As measured, BAs (cubic, F-43m) has a Poisson's ratio of 0.22. As measured, BAs (sphalerite, F-43m) has a microindentation hardness of 19 GPa (approximate value). At the DFT (PBE) level, w-BAs shows an elastic tensor component C13 of 23.43 GPa, an elastic tensor component C33 of 356.6 GPa, an elastic tensor component C44 of 105.7 GPa, a νH of 0.137, a theoretical Vickers hardness (Hv, empirical model) of 19.12 GPa and a longitudinal acoustic velocity (polycrystalline average) of 7.681 km/s.

According to DFT (PBEsol), intermetallic Ir2RhAg [P3m1] has an elastic tensor component C13 of 145.9 GPa, an elastic tensor component C33 of 420.7 GPa, an elastic tensor component C44 of 63.35 GPa, a free-carrier plasma energy averaged over all directions of 7.127 eV, an intraband plasma frequency ωp (E ∥ ab) of 7.742 eV and a c-axis Drude plasma frequency of 5.703 eV.

According to DFT (PBEsol), MgGeS3 [R-3] has an elastic tensor component C13 of 44.98 GPa, an elastic tensor component C33 of 119.8 GPa, an elastic tensor component C44 of 29.25 GPa, a νH of 0.310, a longitudinal acoustic velocity (polycrystalline average) of 5.983 km/s and a transverse sound velocity vt of the polycrystalline aggregate of 3.142 km/s.

At the DFT (PBEsol) level, intermetallic NiSn2 [P-3m1] shows an elastic tensor component C13 of 63.22 GPa, an elastic tensor component C33 of 146.3 GPa, an elastic tensor component C44 of 35.25 GPa, a νH of 0.347, a longitudinal acoustic velocity (polycrystalline average) of 3.695 km/s and a transverse sound velocity vt of the polycrystalline aggregate of 1.789 km/s.

As measured, InP (F-43m) has a Poisson's ratio of 0.36 and a longitudinal speed of sound of 5.13 km/s. As measured, InP (cubic, F-43m) has a Knoop hardness of 430 kgf/mm². According to DFT (PBEsol), WZ InP has an elastic tensor component C13 of 36.57 GPa, an elastic tensor component C33 of 130.0 GPa, an elastic tensor component C44 of 26.52 GPa, a νH of 0.293, a theoretical Vickers hardness (Hv, empirical model) of 4.823 GPa and a longitudinal acoustic velocity (polycrystalline average) of 4.785 km/s.

According to DFT (PBEsol), TaNbC2 (tantalum niobium carbide) [P-4m2] has an elastic tensor component C13 of 182.2 GPa, an elastic tensor component C33 of 318.0 GPa, an elastic tensor component C44 of 79.98 GPa, a free-carrier plasma energy averaged over all directions of 5.650 eV, an intraband plasma frequency ωp (E ∥ ab) of 5.702 eV and a c-axis Drude plasma frequency of 5.545 eV.

According to DFT (PBEsol), InAlN2 (indium aluminum nitride) [R3m] has an elastic tensor component C13 of 88.40 GPa, an elastic tensor component C33 of 345.5 GPa, an elastic tensor component C44 of 61.42 GPa, a νH of 0.299, a theoretical Vickers hardness (Hv, empirical model) of 11.31 GPa and a longitudinal acoustic velocity (polycrystalline average) of 6.916 km/s.

In the lab, TiAl (γ, P4/mmm) shows a Poisson's ratio of 0.238. At the DFT (PBEsol) level, gamma-TiAl [P4/mmm] shows an elastic tensor component C13 of 91.45 GPa, an elastic tensor component C33 of 175.0 GPa, an elastic tensor component C44 of 120.0 GPa, a νH of 0.254, a longitudinal acoustic velocity (polycrystalline average) of 7.384 km/s and a transverse sound velocity vt of the polycrystalline aggregate of 4.241 km/s.